DFT results

zinc-blende cadmium(II) telluride in No. 216, complex formed by an Ag atom occupying a Cd lattice site and a P atom occupying a Te lattice site, charge +2, Cs symmetry, atom: the defect's P, with 1 Ag and 2 Te as neighbours; r²SCAN (remark: the structure may be metastable in r2SCAN); highest single-atom vibrational wavenumber with all other atoms frozen 288 cm⁻¹; ν̃_E (intermediate-stiffness axis, all other atoms fixed) 247 cm⁻¹; lowest vibrational wavenumber from the single-atom partial Hessian (all other atoms frozen) 228 cm⁻¹
zinc-blende SiGe in F-43m, Sn on Ge's site next to interstitial F, an ordered alloy, charge +1, C1 but nearly Cs symmetry, atom: the defect's F, with 1 Si and 1 Sn as neighbours; r²SCAN (remark: the defect has a further local mode, which wasn't calculated); highest single-atom vibrational wavenumber with all other atoms frozen 594 cm⁻¹; ν̃_E (intermediate-stiffness axis, all other atoms fixed) 195 cm⁻¹; lowest vibrational wavenumber from the single-atom partial Hessian (all other atoms frozen) 117 cm⁻¹
3C-carborundum, complex formed by an Al atom occupying a Si lattice site and a P atom occupying a Si lattice site, 3C polytype, charge 0, Cs symmetry, atom: the defect's P, with 4 C as neighbours; PBEsol at r2SCAN's lattice; highest single-atom vibrational wavenumber with all other atoms frozen 531 cm⁻¹
α-quartz silicon(IV) oxide in No. 154, complex formed by an Al atom occupying a Si lattice site and a S atom occupying an O lattice site, charge +1, C1 symmetry, atom: the defect's Al, with 4 O as neighbours; HSE06 at r2SCAN's lattice (remark: the structure may be metastable in r2SCAN); highest single-atom vibrational wavenumber with all other atoms frozen 659 cm⁻¹
zinc-blende aluminium arsenide in No. 216, complex formed by an O atom occupying an As lattice site and a Si atom occupying an Al lattice site, charge 0, C3v symmetry, atom: the defect's Si, with 3 As as neighbours; r²SCAN; highest single-atom vibrational wavenumber with all other atoms frozen 276 cm⁻¹; ν̃_E (intermediate-stiffness axis, all other atoms fixed) 276 cm⁻¹; lowest vibrational wavenumber from the single-atom partial Hessian (all other atoms frozen) 270 cm⁻¹
C in Fd-3m, N on C's site next to Sn on C's site, charge 0, Cs symmetry, atom: the defect's N, with 2 C and 1 Sn as neighbours; RPBE at r2SCAN's lattice; highest single-atom vibrational wavenumber with all other atoms frozen 1041 cm⁻¹
diamond cubic Si in Fd-3m, Ga on Si's site next to interstitial Li, charge 0, C3v symmetry, atom: the defect's Li, with 1 Ga and 9 Si as neighbours; RPBE at r2SCAN's lattice; ω_E (stiffest axis, all other atoms clamped, 64-site cell, 1 k-point) 419 cm⁻¹
wurtzite aluminium nitride, complex formed by a Si atom occupying an Al lattice site and a Zn atom occupying an Al lattice site, charge +1, C1 symmetry, atom: the defect's Si, with 4 N as neighbours; PBEsol at r2SCAN's lattice; highest single-atom vibrational wavenumber with all other atoms frozen 567 cm⁻¹
bixbyite diindium trioxide in No. 206, complex formed by a Ga atom occupying an In lattice site and a N atom occupying an O lattice site, charge 0, C1 symmetry, atom: the defect's N, with 1 Ga, 3 In and 1 O as neighbours; PBEsol at r2SCAN's lattice; highest single-atom vibrational wavenumber with all other atoms frozen 549 cm⁻¹
monoclinic ZrO2 in P21/c, C on O's site next to N on O's site, charge +2, at a 3-fold site of O, C1 symmetry, atom: the defect's C, with 1 N and 2 Zr as neighbours; r²SCAN; highest single-atom vibrational wavenumber with all other atoms frozen 1299 cm⁻¹; ν̃_E (intermediate-stiffness axis, all other atoms fixed) 498 cm⁻¹; lowest vibrational wavenumber from the single-atom partial Hessian (all other atoms frozen) 358 cm⁻¹
monoclinic HfO2 in P21/c, N on O's site next to S on O's site, charge +1, at a 3-fold site of O, C1 symmetry, atom: the defect's S, with 1 N, 3 Hf and 6 O as neighbours; r²SCAN; highest single-atom vibrational wavenumber with all other atoms frozen 500 cm⁻¹; ν̃_E (intermediate-stiffness axis, all other atoms fixed) 347 cm⁻¹; lowest vibrational wavenumber from the single-atom partial Hessian (all other atoms frozen) 304 cm⁻¹
BN in F-43m, C on B's site next to interstitial H, charge 0, C3v symmetry, atom: the defect's C, with 1 H and 3 N as neighbours; r²SCAN; highest single-atom vibrational wavenumber with all other atoms frozen 1146 cm⁻¹; ν̃_E (intermediate-stiffness axis, all other atoms fixed) 977 cm⁻¹; lowest vibrational wavenumber from the single-atom partial Hessian (all other atoms frozen) 968 cm⁻¹
diamond-cubic germanium in No. 227, Be at a substitutional site, at the measured lattice, charge -2, Td symmetry, atom: the defect's Be, with 4 Ge as neighbours; r²SCAN; highest single-atom vibrational wavenumber with all other atoms frozen 513 cm⁻¹; ν̃_E (intermediate-stiffness axis, all other atoms fixed) 512 cm⁻¹; lowest vibrational wavenumber from the single-atom partial Hessian (all other atoms frozen) 512 cm⁻¹
alpha-gallium mononitride, complex formed by a Fe atom occupying a Ga lattice site and a P atom occupying a N lattice site, charge 0, C3v symmetry, atom: the defect's P, with 3 Ga and 1 Fe as neighbours; r²SCAN; highest single-atom vibrational wavenumber with all other atoms frozen 419 cm⁻¹; ν̃_E (intermediate-stiffness axis, all other atoms fixed) 417 cm⁻¹; lowest vibrational wavenumber from the single-atom partial Hessian (all other atoms frozen) 409 cm⁻¹
MgO in Fm-3m, B on Mg's site next to F on O's site, charge -1, C1 but nearly Cs symmetry, atom: the defect's F, with 4 Mg as neighbours; r²SCAN; highest single-atom vibrational wavenumber with all other atoms frozen 472 cm⁻¹; ν̃_E (intermediate-stiffness axis, all other atoms fixed) 385 cm⁻¹; lowest vibrational wavenumber from the single-atom partial Hessian (all other atoms frozen) 243 cm⁻¹
zinc-blende ZnSe in No. 216, complex formed by an Al atom occupying a Zn lattice site and a H interstitial defect, charge 0, C3v symmetry, atom: the defect's Al, with 1 H and 4 Se as neighbours; r²SCAN; highest single-atom vibrational wavenumber with all other atoms frozen 334 cm⁻¹; ν̃_E (intermediate-stiffness axis, all other atoms fixed) 325 cm⁻¹; lowest vibrational wavenumber from the single-atom partial Hessian (all other atoms frozen) 325 cm⁻¹
theta-aluminum(III) oxide in No. 12, complex formed by a N atom occupying an O lattice site and a H interstitial defect, charge 0, at a 3-fold site of O, Cs symmetry, atom: the defect's H, with 1 N as neighbours; r²SCAN; highest single-atom vibrational wavenumber with all other atoms frozen 3444 cm⁻¹; ν̃_E (intermediate-stiffness axis, all other atoms fixed) 957 cm⁻¹; lowest vibrational wavenumber from the single-atom partial Hessian (all other atoms frozen) 744 cm⁻¹
HfZrO4 in Pc, C on O's site next to N on O's site, polar orthorhombic phase, Hf and Zr in alternate (001) planes, charge -1, at a 4-fold site of O and a 3-fold site of O, C1 symmetry, atom: the defect's C, with 1 N, 4 Zr, 2 Hf and 3 O as neighbours; r²SCAN; highest single-atom vibrational wavenumber with all other atoms frozen 727 cm⁻¹; ν̃_E (intermediate-stiffness axis, all other atoms fixed) 565 cm⁻¹; lowest vibrational wavenumber from the single-atom partial Hessian (all other atoms frozen) 451 cm⁻¹
zinc-blende boron monoarsenide, complex formed by a C atom occupying an As lattice site and a H interstitial defect, charge 0, C3v symmetry, atom: the defect's C, with 1 H and 3 B as neighbours; r²SCAN; highest single-atom vibrational wavenumber with all other atoms frozen 680 cm⁻¹; ν̃_E (intermediate-stiffness axis, all other atoms fixed) 678 cm⁻¹; lowest vibrational wavenumber from the single-atom partial Hessian (all other atoms frozen) 678 cm⁻¹
rhombohedral LaAlO3 in R-3c, N on O's site next to N on O's site, charge +1, C1 symmetry, atom: one of the defect's two N, with 1 N, 2 Al and 4 La as neighbours; r²SCAN; highest single-atom vibrational wavenumber with all other atoms frozen 779 cm⁻¹; ν̃_E (intermediate-stiffness axis, all other atoms fixed) 574 cm⁻¹; lowest vibrational wavenumber from the single-atom partial Hessian (all other atoms frozen) 406 cm⁻¹
cubic Y2O3 in Ia-3, Zr on Y's site next to interstitial O, charge -2, C1 symmetry, atom: the defect's O, with 1 Zr, 3 Y and 6 O as neighbours; r²SCAN; highest single-atom vibrational wavenumber with all other atoms frozen 551 cm⁻¹; ν̃_E (intermediate-stiffness axis, all other atoms fixed) 502 cm⁻¹; lowest vibrational wavenumber from the single-atom partial Hessian (all other atoms frozen) 419 cm⁻¹
zinc-blende GaP in F-43m, Mg on Ga's site next to interstitial H, charge 0, Cs symmetry, atom: the defect's Mg, with 1 H and 3 P as neighbours; r²SCAN (remark: the cell may be too small); highest single-atom vibrational wavenumber with all other atoms frozen 366 cm⁻¹; ν̃_E (intermediate-stiffness axis, all other atoms fixed) 347 cm⁻¹; lowest vibrational wavenumber from the single-atom partial Hessian (all other atoms frozen) 189 cm⁻¹
alpha-quartz germanium(IV) oxide in No. 152, complex formed by a P atom occupying a Ge lattice site and the Ge vacancy, charge -1, C1 symmetry, atom: the defect's O, with 1 O and 1 Ge as neighbours; r²SCAN (remark: further local modes may be missing); highest single-atom vibrational wavenumber with all other atoms frozen 685 cm⁻¹; ν̃_E (intermediate-stiffness axis, all other atoms fixed) 547 cm⁻¹; lowest vibrational wavenumber from the single-atom partial Hessian (all other atoms frozen) 180 cm⁻¹
ZnTe in F-43m, P on Te's site next to interstitial H, charge 0, C3v symmetry, atom: the defect's P, with 1 H and 3 Zn as neighbours; r²SCAN (remark: the defect has a further local mode, which wasn't calculated); highest single-atom vibrational wavenumber with all other atoms frozen 435 cm⁻¹; ν̃_E (intermediate-stiffness axis, all other atoms fixed) 314 cm⁻¹; lowest vibrational wavenumber from the single-atom partial Hessian (all other atoms frozen) 313 cm⁻¹
cubic Sc2O3 in Ia-3, N on O's site next to a vacancy of Sc, charge -3, C1 symmetry, atom: the defect's N, with 3 Sc as neighbours; r²SCAN (remark: the defect has a further local mode, which wasn't calculated); highest single-atom vibrational wavenumber with all other atoms frozen 630 cm⁻¹; ν̃_E (intermediate-stiffness axis, all other atoms fixed) 454 cm⁻¹; lowest vibrational wavenumber from the single-atom partial Hessian (all other atoms frozen) 293 cm⁻¹